First-principles data

formula  symmetry  method  result
orthorhombic Mn<sub>4</sub>Pd<sub>5</sub>In  No. 47  r2SCAN  volume 15.3 Å³ per atom
Ge2HoRu2  No. 139  r2SCAN  reflectance (450 nm) 41 %; reflectance (550 nm) 44 %; reflectance (633 nm) 47 %; reflectance (650 nm) 47 %